RuGa₂ in Fddd, #70, (100) biaxial strain, ε = +1% by PET-OMAD-S (machine-learned potential) → elastic strain energy 2.871 meV atom⁻¹, ⟨σ_∥⟩ (tension positive) 3.283 GPa
BaTa₂O₆ in P3̄1m, #162, (112̄0) biaxial strain, ε = -3% by r2SCAN → elastic strain energy 11.79 meV atom⁻¹, ⟨σ_∥⟩ (tension positive) -4.057 GPa
Mg₄SSe₂Te in P4̄m2, #115, ε_[110] = +1.6%, uniaxial by r2SCAN → elastic strain energy 0.677 meV atom⁻¹, uniaxial normal stress (compression negative) 0.516 GPa
tellurobismuthite (Bi₂Te₃), uniaxial [11̄00] strain of -3.6%, laterally clamped by rVV10 → elastic strain energy 10.60 meV atom⁻¹, uniaxial normal stress (compression negative) -2.709 GPa
ordered Ge₀.₇Si₀.₃ in R3m, #160, +2.4% biaxial (112̄0) strain at constant perpendicular cell length by MACE-MPA-0 (machine-learned potential) → elastic strain energy 13.74 meV atom⁻¹, ⟨σ_∥⟩ (tension positive) 3.847 GPa
AgCuZnSiSe₄ in I4̄, #82, (100) biaxial strain, ε = +0.5% by PBEsol → elastic strain energy 0.240 meV atom⁻¹, ⟨σ_∥⟩ (tension positive) 0.347 GPa
wurtzite BeTe, (112̄0) biaxial strain, ε = +1.5% by r2SCAN → elastic strain energy 4.298 meV atom⁻¹, ⟨σ_∥⟩ (tension positive) 2.002 GPa
Ca₃ZnO₄ in Cmmm, #65, ε_[001] = -1.6%, uniaxial by PBEsol → elastic strain energy 1.568 meV atom⁻¹, uniaxial normal stress (compression negative) -2.559 GPa
AlGa₂NAs₂ in Imm2, #44, ε_[100] = +1.5%, uniaxial by r²SCAN+D3(BJ)-ATM → elastic strain energy 2.132 meV atom⁻¹, uniaxial normal stress (compression negative) 2.529 GPa
gamma-GeTe, (001) biaxial strain, ε = +1% by rVV10 → elastic strain energy 1.262 meV atom⁻¹, ⟨σ_∥⟩ (tension positive) 0.663 GPa
Cu₂ZnSnSe₃Te in Cm, #8, (001) biaxial strain, ε = -2.4% by PET-MAD-S 1.6 (machine-learned potential) → elastic strain energy 5.974 meV atom⁻¹, ⟨σ_∥⟩ (tension positive) -1.677 GPa
CuIn₃Sb₂Te₂ in P4̄m2, #115, ε_[100] = -3%, uniaxial by r2SCAN → elastic strain energy 5.799 meV atom⁻¹, uniaxial normal stress (compression negative) -1.886 GPa